{"formula": "W2SSe3", "sg": "Pmm2", "case": "As substituting for Se (site 1 of 3), 1 in 12", "xc": "HSE06+D3(BJ)", "remark": "doubtful: it includes the strain energy of another functional's geometry", "ΔE_sub [eV]": 1.85}
{"formula": "CaTiSb2", "sg": "R-3m", "case": "point defect Ga_Ti, 1 in 7", "xc": "HSE06", "ΔE_sub [eV]": 2.05}
{"formula": "Pb7STe6", "sg": "C2/m", "case": "point defect Na_Pb (site 4 of 4), 1 in 21", "xc": "LAK", "remark": "doubtful: it includes the strain energy of another functional's geometry", "ΔE_sub [eV]": -0.22}
{"formula": "In4PAsSb2", "sg": "I-42m", "case": "point defect Mg_In, 1 in 16", "xc": "r2SCAN+rVV10", "remark": "doubtful", "ΔE_sub [eV]": -0.13}
{"formula": "CoAu3Al6", "sg": "P3m1", "case": "Cu substituting for Au (next to 7 Al), 1 in 12", "xc": "PET-OMat-S (machine-learned potential)", "ΔE_sub [eV]": 0.53}
{"formula": "stannite Cu2ZnGeSe4", "sg": "I-42m", "case": "Sn substituting for Se, 1 in 16", "xc": "PET-OMAD-S (machine-learned potential)", "ΔE_sub [eV]": 1.75}
{"formula": "Ta2AgF12", "sg": "P-1", "case": "point defect O_F (site 4 of 6), 1 in 24", "xc": "vdW-DF2", "remark": "doubtful: it includes the strain energy of another functional's geometry", "ΔE_sub [eV]": 2.91}
{"formula": "MnNiZn6", "sg": "P4/mmm", "case": "Cu substituting for Ni, 1 in 4", "xc": "r2SCAN", "ΔE_sub [eV]": 0.50}